Simulation summary

A (112) slab of tetragonal Fe4Be3Si (I4/mcm) was studied in PBEsol, where its work function equals 4.84 eV.
Within r2SCAN, rhombohedral Hf2Mn3Al (R-3m) is found to have a largest atomic moment of 3.25 μB, a magnetisation of 0.00 T, a size of the spin polarisation at Fermi level of 0.00 % and a lead of parallel spins over the best other order of -85.3 meV per magnetic atom.
CdOI2 (P21/c) was studied in r²SCAN+rVV10, where its density equals 5.14 g/cm³, its energy above competing phases equals 49 meV/atom and its cohesive energy equals 2.41 eV/atom.
cubic Sc6Rh8Ir8Si7 (Fm-3m) was studied in r2SCAN, where its net moment equals 0.00 μB per atom.
Within HSE06, tetragonal Cu2SnO4 (I41/amd) is found to have a net moment of 0.00 μB per atom.
SmAgUO5 (Cc) was studied in r2SCAN, where its volume equals 15.7 Å³ per atom.
Within r2SCAN, Tl2InTaS5 (P-1) is found to have a density of 5.75 g/cm³, an energy above competing phases of 24 meV/atom and a cohesive energy of 4.08 eV/atom.
Within r2SCAN, CuIrO2 (R-3m) is found to have a net moment of 0.00 μB per atom.